In8PAs6Sb (R3m)
functional: r2SCAN
density: 5.451 g/cm³
mean distance to the nearest neighbour: 2.640 Å
lattice constant a: 4.341 Å
lattice constant c: 85.18 Å
mean distance from the In site to its 4 nearest neighbours: 2.660 Å

NaGaS2 (P-3m1)
functional: r2SCAN
density: 3.525 g/cm³
mean distance to the nearest neighbour: 2.570 Å
lattice constant a: 3.593 Å
lattice constant c: 6.608 Å
mean distance from the Ga site to its 6 nearest neighbours: 2.478 Å

ordered Ge₀.₇₅Sn₀.₂₅C (Pm)
functional: PBEsol
density: 5.702 g/cm³
mean distance to the nearest neighbour: 1.817 Å
lattice constant a: 4.798 Å
lattice constant b: 2.887 Å
lattice constant c: 8.106 Å
β of the conventional cell: 93.92 °

ScIrSn (F4̄3m)
functional: r2SCAN
density: 9.250 g/cm³
mean distance to the nearest neighbour: 2.748 Å
lattice constant a: 6.346 Å
mean distance from the Ir site to its 8 nearest neighbours: 2.748 Å